With LDA, we obtain for a 2D slab of Bi2NbSe8Ta a ⟨dNN⟩ of 2.603 Å, a thickness d from the bottommost to the topmost atom of 3.194 Å, an a-axis length of 7.358 Å, a unit cell dimension b of 13.73 Å, an average nearest-neighbor distance around Ta (CN = 6) of 2.566 Å and an average nearest-neighbor distance around Nb (CN = 6) of 2.582 Å. With PBEsol, we obtain for CaCdO8S2 (010) (space group #38) (3.5 Å film) a ⟨dNN⟩ of 1.629 Å, a height difference between the highest and lowest nuclei in the film of 2.399 Å and a shortest nearest-neighbor distance of 1.475 Å. Calculations on trigonal Te (10-11) (space group #154) (8.4 Å film) with PBEsol yield a ⟨dNN⟩ of 2.856 Å, a height difference between the highest and lowest nuclei in the film of 6.820 Å and a shortest nearest-neighbor distance of 2.718 Å. With r2SCAN, we obtain for N6Sc5Y (010) (space group #65) (13.6 Å film) a ⟨dNN⟩ of 2.228 Å, a height difference between the highest and lowest nuclei in the film of 11.55 Å and a shortest nearest-neighbor distance of 2.185 Å. With PBE, we obtain for As2PbPd2 (100) (space group #129) (4.4 Å film) a ⟨dNN⟩ of 2.585 Å, a height difference between the highest and lowest nuclei in the film of 2.560 Å and a shortest nearest-neighbor distance of 2.487 Å. With LDA, we obtain for Ge2NiPd (010) (space group #26) (11.9 Å film) a ⟨dNN⟩ of 2.371 Å, a height difference between the highest and lowest nuclei in the film of 10.58 Å and a shortest nearest-neighbor distance of 2.317 Å. With PBEsol, we obtain for layered CoLiO2 (11-20) (8.4 Å film) a ⟨dNN⟩ of 1.894 Å, a height difference between the highest and lowest nuclei in the film of 6.886 Å and a shortest nearest-neighbor distance of 1.843 Å. Calculations on Sb2SeTe2 (010) (space group #12) (4.2 Å film) with PBEsol yield a ⟨dNN⟩ of 2.661 Å, a height difference between the highest and lowest nuclei in the film of 3.300 Å and a shortest nearest-neighbor distance of 2.548 Å. Calculations on Pb5S4Te (11-20) (space group #166) (4.3 Å film) with PBE yield a ⟨dNN⟩ of 2.761 Å, a height difference between the highest and lowest nuclei in the film of 2.489 Å and a shortest nearest-neighbor distance of 2.720 Å. Calculations on a 2D slab of Mo4S3Te5 (space group #6) (2 layers) with PBE+D3(BJ) yield a ⟨dNN⟩ of 2.562 Å, a thickness d from the bottommost to the topmost atom of 23.33 Å and a mean interlayer distance of 12.87 Å. Calculations on Co2Si2VW (010) (space group #26) (20.4 Å film) with PBEsol yield a ⟨dNN⟩ of 2.318 Å, a height difference between the highest and lowest nuclei in the film of 19.14 Å and a shortest nearest-neighbor distance of 2.201 Å. Calculations on the (10-10) surface of HfTa2C3 (space group P-3m1) (11.1 Å film) with PBE yield a ⟨dNN⟩ of 2.126 Å, a height difference between the highest and lowest nuclei in the film of 9.872 Å and a shortest nearest-neighbor distance of 1.998 Å. With PBE, we obtain for the (100) surface of KIn4 (space group I4/mmm) (9.9 Å film) a ⟨dNN⟩ of 3.152 Å, a height difference between the highest and lowest nuclei in the film of 7.639 Å and a shortest nearest-neighbor distance of 2.937 Å. With PBE, we obtain for a 2D slab of AlGa3N4 a ⟨dNN⟩ of 1.830 Å, a thickness d from the bottommost to the topmost atom of 0.000 Å, an a-axis length of 6.385 Å, an average nearest-neighbor distance around Al (CN = 3) of 1.808 Å and an average nearest-neighbor distance around Ga (CN = 3) of 1.855 Å. With PBEsol, we obtain for a (110) slab of LaSe (about 8 Å thick, with Y for the outermost La) a ⟨dNN⟩ of 2.871 Å, a thickness d from the bottommost to the topmost atom of 6.412 Å and a minimum distance d_min from a substitution site to any atom in the rest of the slab of 2.731 Å. Calculations on the (11-20) surface of In2PSb (space group R-3m) (3.9 Å film) with PBEsol yield a ⟨dNN⟩ of 2.609 Å, a height difference between the highest and lowest nuclei in the film of 2.796 Å and a shortest nearest-neighbor distance of 2.541 Å. With PBE, we obtain for AgGdS2 (11-20) (space group #160) (6.6 Å film) a ⟨dNN⟩ of 2.513 Å, a height difference between the highest and lowest nuclei in the film of 4.791 Å and a shortest nearest-neighbor distance of 2.443 Å. Calculations on NiPd (001) (space group #12) (17.3 Å film) with PBEsol yield a ⟨dNN⟩ of 2.502 Å, a height difference between the highest and lowest nuclei in the film of 15.80 Å and a shortest nearest-neighbor distance of 2.450 Å. Calculations on GeSiTi (001) (space group #15) (6.5 Å film) with PBEsol yield a ⟨dNN⟩ of 2.574 Å, a height difference between the highest and lowest nuclei in the film of 4.671 Å and a shortest nearest-neighbor distance of 2.491 Å. Calculations on a 2D slab of CuO2Sn (space group #99) (1 layer) with PBE+D3(BJ) yield a ⟨dNN⟩ of 2.022 Å, a thickness d from the bottommost to the topmost atom of 1.556 Å and an a-axis length of 3.821 Å. Calculations on the (100) surface of TaNbN2 (space group Imm2) (8.9 Å film) with PBE yield a ⟨dNN⟩ of 2.158 Å, a height difference between the highest and lowest nuclei in the film of 7.246 Å and a shortest nearest-neighbor distance of 2.050 Å. Calculations on monoclinic OTi (100) (7.9 Å film) with PBEsol yield a ⟨dNN⟩ of 2.034 Å, a height difference between the highest and lowest nuclei in the film of 6.005 Å and a shortest nearest-neighbor distance of 2.005 Å. With PBEsol, we obtain for MoN2Ti (11-20) (space group #187) (5.7 Å film) a ⟨dNN⟩ of 2.033 Å, a height difference between the highest and lowest nuclei in the film of 4.163 Å and a shortest nearest-neighbor distance of 1.973 Å. Calculations on a (100) slab of GeNi (about 8 Å thick, with Al for the outermost Ge) with PBEsol yield a ⟨dNN⟩ of 2.337 Å, a thickness d from the bottommost to the topmost atom of 6.835 Å and a minimum distance d_min from a substitution site to any atom in the rest of the slab of 2.354 Å. With PBE, we obtain for AlCu (10-11) (space group #166) (4.8 Å film) a ⟨dNN⟩ of 2.467 Å, a height difference between the highest and lowest nuclei in the film of 3.465 Å and a shortest nearest-neighbor distance of 2.462 Å. With PBEsol, we obtain for AsIn2P (11-20) (space group #156) (4.2 Å film) a ⟨dNN⟩ of 2.510 Å, a height difference between the highest and lowest nuclei in the film of 2.783 Å and a shortest nearest-neighbor distance of 2.481 Å. Calculations on BaSr (010) (space group #65) (16.8 Å film) with PBEsol yield a ⟨dNN⟩ of 4.092 Å, a height difference between the highest and lowest nuclei in the film of 13.51 Å and a shortest nearest-neighbor distance of 4.029 Å. Calculations on the (010) surface of Al4P2AsSb (space group Cm) (6.1 Å film) with PBE yield a ⟨dNN⟩ of 2.413 Å, a height difference between the highest and lowest nuclei in the film of 4.945 Å and a shortest nearest-neighbor distance of 2.332 Å. Calculations on the (100) surface of HgZn2Se3 (space group Imm2) (8.2 Å film) with PBEsol yield a ⟨dNN⟩ of 2.432 Å, a height difference between the highest and lowest nuclei in the film of 6.698 Å and a shortest nearest-neighbor distance of 2.383 Å. Calculations on P2Zr (010) (space group #62) (3.5 Å film) with PBEsol yield a ⟨dNN⟩ of 2.334 Å, a height difference between the highest and lowest nuclei in the film of 2.061 Å and a shortest nearest-neighbor distance of 2.216 Å. Calculations on In5P3Sb2 (100) (space group #44) (8.6 Å film) with r2SCAN yield a ⟨dNN⟩ of 2.594 Å, a height difference between the highest and lowest nuclei in the film of 7.577 Å and a shortest nearest-neighbor distance of 2.526 Å. With PBEsol, we obtain for Al5As4P (100) (space group #119) (6.0 Å film) a ⟨dNN⟩ of 2.419 Å, a height difference between the highest and lowest nuclei in the film of 4.477 Å and a shortest nearest-neighbor distance of 2.351 Å.